According to DFT-PBE, a (0001)-oriented trigonal tellurium surface [P3121, No. 152] (slab thickness = 21.8 Å) has an E_vac − EF of 4.72 eV. Experiment gives Te (P3121) a work function of 4.7 eV (polycrystal, preferred literature value).

According to DFT-r2SCAN, a neutral Cu monovacancy in orthorhombic Ag1 Al1 Cu1 [Imm2, No. 44] (simulation box of 27 atoms) has a mean density of states in a window of roughly ±0.4 eV centred on EF of 0.230 states/eV per atom.